First-principles data

rutile germanium oxide, point defect Y_Ge, charge +1, spin 1, about C2v symmetry, nucleus: Ge with 6 O at 1.88 to 1.92 Å, 4.3 Å from the atom with the most spin, mean of 4 alike
functional: hybrid DFT (HSE06)
remark: the isotropic part lacks core polarization
isotropic hyperfine coupling A_iso of the ⁷³Ge nucleus: 0.62 MHz
⁷³Ge axial hyperfine parameter b (defined by A∥ = a + 2b): -0.06 MHz